## monoclinic BaIn₂Sn₃ (C2/m, monoclinic)
r2SCAN results
real part of the dielectric constant at a wavelength of 633 nm: -17
ε″(633 nm): 29